According to rev-vdW-DF2, HCO adsorbed on Rh(111) precovered with 4.0 C per nm² (1.01 nm² cell) has a d(C_ads–Rh_surf), shortest of 2.11 Å, a d(O_ads–Rh_surf), shortest of 2.09 Å, a C–H bond length in the adsorbate of 1.11 Å and a C–O bond length in the adsorbate of 1.28 Å.